| Formula | Symmetry | Case | Method | Remark | Result |
|---|---|---|---|---|---|
| Ir(111) slab with a p(2×2) array of O adatoms in threefold fcc positions (¼ monolayer) | - | surface Ir atom (bonded to 9 Ir, and to O of the adsorbate; 1.2 Å below the adsorbate-free surface's top heavy atom) beside intact adsorbed SiMe3(OMe), coverage 0.98 per nm² | r2SCAN ΔSCF on r2SCAN+rVV10 geometries | its lab check passed, but had no case like this; a bond of the surface opens | Ir 4f7/2 BE (vs. E_F, one-point calibration to experiment) 60.67 eV; Ir 4f7/2 binding energy shift relative to the substrate peak -0.14 eV; Ir 4f7/2 XPS shift due to initial-state effects, measured from the substrate's own peak -0.12 eV; final-state (screening) contribution to the Ir 4f7/2 binding energy shift from the substrate line -0.02 eV |
| gas-phase reaction BMe2(iPr) → BHMe2 + propene | - | - | ωB97M(2)//PBE0-D3(BJ) | the same calculation in ωB97M-V missed its lab check | ΔH^‡(298 K), single step 137.0 kJ/mol |
| In-Ga-Zn oxide (amorphous, 1:2:1 metal atomic ratio) | - | In atom (bonded to 6 O; to 5 O without the defect; 2.74 Å from the defect) at an O vacancy holding two H (charge +2; as one H on metal and a hydroxyl; the missing O was bonded to 2 In, 1 Ga and 1 Zn; nearest metals Zn at 2.0 Å, Ga at 2.1 Å, In at 2.5 Å, In at 2.9 Å and Ga at 3.2 Å) | DFT (r2SCAN) | such values missed their lab check, which had only other elements; a learned potential made the glass | ¹¹⁵In NQCC (C_Q) -235 MHz; electric-field-gradient (EFG) asymmetry η 0.79 |
| the reaction TiCl4* + Si* → TiCl3* + SiCl* on Si-terminated C54-TiSi2(111) | - | - | optB88-vdW//rev-vdW-DF2 | this method puts whole depositions too far uphill; the surface itself rearranges | reaction energy for separately adsorbed reactants and products -0.08 eV |
| C2H4 adsorbed on Cl-terminated Si(100)-(2×1) with one Cl per dimer atom | - | coverage 0.85 per nm², intact | r2SCAN+rVV10 | at best metastable, as a reacted form is lower in r2SCAN+rVV10 | deformation energy of the surface 0.00 eV; deformation energy of the adsorbate 0.00 eV; adsorbate-surface interaction energy relative to the deformed fragments -0.17 eV; nonlocal dispersion contribution to the adsorption energy -0.10 eV; ΔE_ZPE on adsorption 0.02 eV; maximum harmonic frequency of the adsorbate 3222 cm-1 |
| amorphous InGaZnO4 of low density (4.75 g/cm³) | - | O atom (neighbours Ga at 1.81 Å (which has 4 O), Ga at 1.86 Å (4 O), In at 2.08 Å (5 O)), defect-free, quenched sample 4 | DFT (r2SCAN) | not checked against measurements; a learned potential made the glass | O 1s binding energy shift without final-state effects, relative to the O average in the defect-free film 0.33 eV |
| In-Ga-Zn oxide (amorphous, 1:4:1 metal atomic ratio) | - | O atom (bonded to 1 In and 2 Ga; 3.50 Å from the defect) at interstitial H (charge +1; as a hydroxyl; nearest metals Ga at 2.5 Å, Ga at 2.5 Å, Ga at 2.7 Å, Ga at 2.7 Å and Ga at 2.8 Å) | LAK on r2SCAN geometries | such values missed their lab check; a learned potential made the glass | C_Q(¹⁷O) 4.49 MHz |
| wurtzite AlN with a Sc cation site fraction of 50% and every dopant column along c fully occupied | - | stress-free, Al24Sc24N48 cell, single domain | r2SCAN+rVV10 | - | second-order elastic constant C11 289 GPa; second-order elastic constant C12 164 GPa; second-order elastic constant C13 140 GPa; second-order elastic constant C33 136 GPa; second-order elastic constant C44 111 GPa |
| gas-phase dissociative electron attachment e⁻ + AlHPh → AlPh + H⁻ | - | - | ωB97M-V//ωB97X-D3(BJ) | not checked against measurements | minimum energy thermochemically required for the reaction at 0 K 1.07 eV |
| In-Ga-Zn oxide (amorphous, 1:1:2 metal atomic ratio) | - | Ga atom (bonded to 4 O at 1.82 to 1.88 Å), defect-free, quenched sample 5 | LAK on r2SCAN geometries | such values missed their lab check; a learned potential made the glass | C_Q (e²qQ/h) of ⁷¹Ga -11.1 MHz |
| MoCl4/β-Mo2N(001) (mixed Mo/N termination) | - | - | r2SCAN+rVV10//rev-vdW-DF2 | the same calculation in rev-vdW-DF2 missed its lab check on binding energies; may include the slab's own magnetism | adsorption Gibbs free energy ΔG_ads(T, p) at T = 200 °C and p = 10 Pa, harmonic approximation -4.95 eV; adsorption Gibbs free energy ΔG_ads(T, p) at T = 300 °C and p = 10 Pa, harmonic approximation -4.66 eV; adsorption Gibbs free energy ΔG_ads(T, p) at T = 400 °C and p = 10 Pa, harmonic approximation -4.36 eV |
| one V atom on free-standing graphene with a Stone-Wales defect | - | - | r2SCAN+rVV10 | not checked against measurements; assumes that the spin changes freely | through-sheet diffusion barrier from where the atom lands 2.86 eV |
| gaseous P(NH2)3 | - | name: triaminophosphine | ωB97M-V//ωB97X-D3(BJ) | - | energy change on structural relaxation of the cation after vertical ionization -0.90 eV |
| In-Ga-Zn oxide (amorphous, 4:2:3 metal atomic ratio) | - | Ga atom (bonded to 4 O; 2.92 Å from the defect) at interstitial H (charge -1; as a hydroxyl; nearest metals Ga at 2.4 Å, Zn at 2.5 Å, Ga at 2.8 Å, Ga at 2.9 Å and In at 3.0 Å) | DFT (r2SCAN) | such values missed their lab check; a learned potential made the glass; it may ionize in a larger cell; metals trap two of the electrons, and in HSE06 such forms are almost never as stable as charge +1; includes a lasting rearrangement of the glass; the sign means little, as η is near 1 | C_Q (e²qQ/h) of ⁷¹Ga 9.9 MHz; electric-field-gradient (EFG) asymmetry η 0.96 |
| 4H-SiC | P63mc | P_Si–C_i complex, 4H polytype, charge 0, spin 1/2, on the hexagonal site of Si, about Cs symmetry, nucleus: C with 1 P at 1.80 Å and 3 Si at 1.88 to 1.93 Å, 2.84 Å from the atom with the most spin, mean of 2 alike | r2SCAN on HSE06 geometries | - | integrated spin magnetization in the atom's Voronoi volume 0.031 electrons |
| self-diffusion in the molybdenum crystal lattice | - | - | DFT (PBEsol) | the same calculation in r2SCAN missed its lab check | V_Mo formation energy 2.98 eV; SIA formation energy of Mo 7.82 eV |